Calculated properties

r2SCAN+D3(BJ) gives Sb<sub>4</sub>S<sub>4</sub>I<sub>3</sub>Cl (Cm, no. 8) an average distance from the S site to its 3 nearest neighbors of 2.671 Å.

r2SCAN+D3(BJ) gives PdSnS4 (C2/m) an average distance from the S site to its 3 nearest neighbors of 2.477 Å.

r2SCAN+D3(BJ) predicts that Bi<sub>4</sub>S<sub>4</sub>I<sub>3</sub>Cl (Cm, no. 8) has an average distance from the S site to its 3 nearest neighbors of 2.736 Å.

r2SCAN gives BaSO<sub>3</sub> (P2<sub>1</sub>/m, no. 11) an average distance from the S site to its 3 nearest neighbors of 1.535 Å.

HSE06 gives Au<sub>3</sub>RbS<sub>2</sub> (P-3m1, no. 164) (remark: doubtful: two programs disagree under PBEsol) an average distance from the S site to its 3 nearest neighbors of 2.324 Å.